Calculated properties

We ran rev-vdW-DF2 on atomic Al adsorbed on Al-terminated RuAl(100) precovered with 20.5 O per nm² (1.07 nm² cell) (remark: the surface itself rearranges; an adsorbed state may be short-lived; the layer has a lower arrangement that the search missed; may include a further rebuilding of the surface) and found that its net QTAIM charge on the adsorbate is 2.46 e, its Δφ on adsorption is -1.26 eV and its highest harmonic vibrational frequency of the adsorbate is 513 1/cm.
We ran LAK + defect scattering theory on a Vac_Zr center in Al3Zr in I4/mmm (D023 structure) (remark: not checked against measurements) and found that its orientationally averaged specific residual resistivity (dilute limit) is 43.5 μΩ cm per at.%.
When a stack of amorphous SiO2 on rutile SnO2(101) (interface 2) is calculated with HISS (remark: one small model of the interface; the same calculation in HSE06 missed its lab check), the valence band offset (VBM of rutile SnO2 less that of amorphous SiO2) is 0.31 eV and the conduction band offset (CBM of amorphous SiO2 less that of rutile SnO2) is 4.19 eV.
We ran ωB97M-V//ωB97X-D3(BJ) on the gas-phase dissociative ionization e⁻ + AlCl2(OiPr) → AlCl2⁺ + OiPr + 2 e⁻ (remark: not checked against measurements) and found that its thermochemical threshold E_th(0 K) is 12.67 eV.